First-principles data

gaseous LaF2, name: lanthanum difluoride / ωB97X-D3(BJ) / La–F distance (center to ligand): 2.123 angstrom / angle subtended at La by two F atoms: 112 degrees
gaseous LaF2⁺, singlet, cation of: lanthanum difluoride / ωB97X-D3(BJ) / La–F distance (center to ligand): 2.060 angstrom / angle subtended at La by two F atoms: 111 degrees